Calculated properties

At the binary-encounter-Bethe (BEB) theory on Hartree-Fock orbitals with an ωB97M-V threshold level, gaseous SiClI (name: chloroiodosilylene) (remark: not checked against measurements) shows a σ_ion (total, electron impact, 70 eV) of 11.5 Å², a σ_ion (total, electron impact, 100 eV) of 10.6 Å², a σ_ion (total, electron impact, 200 eV) of 7.77 Å², a σ_ion (total, electron impact, 500 eV) of 4.28 Å² and a σ_ion (total, electron impact, 1000 eV) of 2.53 Å².
According to binary-encounter-Bethe (BEB) theory on Hartree-Fock orbitals with an ωB97M-V threshold, gaseous MoCl3Br (name: bromotrichloromolybdenum) (remark: not checked against measurements; Hartree-Fock's electronic state may differ from DFT's) has a σ_ion (total, electron impact, 70 eV) of 16.5 Å², a σ_ion (total, electron impact, 100 eV) of 15.9 Å², a σ_ion (total, electron impact, 200 eV) of 12.5 Å², a σ_ion (total, electron impact, 500 eV) of 7.22 Å² and a σ_ion (total, electron impact, 1000 eV) of 4.35 Å².
According to binary-encounter-Bethe (BEB) theory on Hartree-Fock orbitals with an ωB97M-V threshold, gaseous Ru(allyl)I (name: (allyl)iodoruthenium) (remark: not checked against measurements; Hartree-Fock's electronic state may differ from DFT's) has a σ_ion (total, electron impact, 70 eV) of 17.5 Å², a σ_ion (total, electron impact, 100 eV) of 16.7 Å², a σ_ion (total, electron impact, 200 eV) of 13.0 Å², a σ_ion (total, electron impact, 500 eV) of 7.53 Å² and a σ_ion (total, electron impact, 1000 eV) of 4.55 Å².
According to binary-encounter-Bethe (BEB) theory on Hartree-Fock orbitals with an ωB97M-V threshold, gaseous Si(nPr)F2 (name: difluoro(propyl)silicon) (remark: not checked against measurements) has a σ_ion (total, electron impact, 70 eV) of 11.8 Å², a σ_ion (total, electron impact, 100 eV) of 11.9 Å², a σ_ion (total, electron impact, 200 eV) of 9.85 Å², a σ_ion (total, electron impact, 500 eV) of 6.00 Å² and a σ_ion (total, electron impact, 1000 eV) of 3.70 Å².